First-principles data

compound, system, theory, remark, "ΔE_sol per Ga, β-Ga₂O₃ → m-ZrO₂ [eV per Ga]", magnitude of the doping-induced change in the vacuum-level step [eV]
"freestanding ZrO₂ membrane with (101) faces and 6 cation layers, derived from the tetragonal P42/nmc polymorph", "Miller indices referred to a 3.6 × 3.6 × 5.2 Å cell, clean surfaces, 2 Ga substituting for Zr and 1 O vacancy per 45 Å² cell, dopants in the central layers", PBEsol on r2SCAN+rVV10 geometries, not checked against measurements; the doped film is only metastable, 0.833, 0.06